First-principles data

| Crystal | Symmetry | System | Method | Remark | Result |
|---|---|---|---|---|---|
| TaSi2 | P6222 | dissolved Ru, rich limits set by the pure elements or spontaneous vacancies, ignoring other compounds | r2SCAN | not checked against measurements | activation energy for interstitial diffusion at equilibrium under Ta-rich conditions, referenced to the most stable site 4.08 eV; activation energy for interstitial diffusion at equilibrium under Si-rich conditions, referenced to the most stable site 5.46 eV |
| pentatitanium trisilicide | P6$_{3}$/mcm, #193 | Ag impurity, chemical-potential range limited by precipitation of the pure elements or by vacancies forming spontaneously, without other compounds as competing phases | r2SCAN | not checked against measurements | activation energy for interstitial diffusion at equilibrium under Ti-rich conditions, referenced to the most stable site 1.91 eV; activation energy for interstitial diffusion at equilibrium under Si-rich conditions, referenced to the most stable site 2.01 eV |
| W2C | P-31m | dissolved Ag, rich limits set by the pure elements or spontaneous vacancies, ignoring other compounds | RPBE on r2SCAN geometries | not checked against measurements | activation energy for interstitial diffusion at equilibrium under W-rich conditions, referenced to the most stable site 5.17 eV; activation energy for interstitial diffusion at equilibrium under C-rich conditions, referenced to the most stable site 5.22 eV |
| HfN | Fm-3m | dissolved Na, rich limits set by the pure elements or spontaneous vacancies, ignoring other compounds | RPBE on r2SCAN geometries | not checked against measurements | activation energy for interstitial diffusion at equilibrium under Hf-rich conditions, referenced to the most stable site 9.99 eV; activation energy for interstitial diffusion at equilibrium under N-rich conditions, referenced to the most stable site 10.76 eV |